Computed values

We ran r²SCAN with HSE06 band edges on gallium-site gold in cubic GaP (in the growth that favours it most, with chemical potentials relative to the elements of 0 eV for Au and -0.74 eV for Ga) (remark: not checked against measurements) and found that its charge-state 0 formation energy (EF at the VB maximum) is 1.79 eV, its charge-state -1 formation energy (EF at the VB maximum) is 2.49 eV, its charge-state -2 formation energy (EF at the VB maximum) is 3.73 eV and its defect formation energy with EF halfway between the VBM and CBM is 1.36 eV. We ran r²SCAN+rVV10 with HSE06 band edges on the ruthenium interstitial in stibnite Sb2S3 (in the growth that favours it most, with chemical potentials relative to the elements of -1.16 eV for Ru) (remark: a lower state may be missing; not checked against measurements) and found that its charge-state -1 formation energy (EF at the VB maximum) is 3.79 eV, its charge-state -2 formation energy (EF at the VB maximum) is 4.75 eV, its charge-state -3 formation energy (EF at the VB maximum) is 6.70 eV, its charge-state -4 formation energy (EF at the VB maximum) is 7.70 eV and its defect formation energy with EF halfway between the VBM and CBM is 1.88 eV.